Simulation summary

Within spin-polarised G₀W₀@r2SCAN (with r2SCAN+U's spin-orbit coupling added), HfCrMnO$_7$ [P$\bar{3}$] (start: r²SCAN) is found to have a band gap by G0W0 from r2SCAN with spin-orbit coupling of 3.72 eV, a splitting of the conduction edge between the spins by G0W0 from r2SCAN with spin-orbit coupling of 0.07 eV and a margin from the conduction edge up to the lowest empty d level by G0W0 from r2SCAN with spin-orbit coupling of 0.00 eV.